Within HSE06-D3(BJ)//r2SCAN+rVV10, the ligand transfer F* + WCl6 → Cl* + WFCl5, which hands Cl to a top Si atom (originally bonded to 3 O and 1 F) on SiO2(101) (α-cristobalite) with 4.9 F nm⁻² (surface unit cell of 1.63 nm²) (remark: not checked against measurements) is found to have a reactant adsorption energy before reaction (negative means binding) of -0.55 eV, an overall reaction energy, separated reactants to separated products of 0.29 eV, a ΔE from separated reactants to adsorbed products, prior to desorption of -0.26 eV and a desorption energy of the volatile product of 0.55 eV.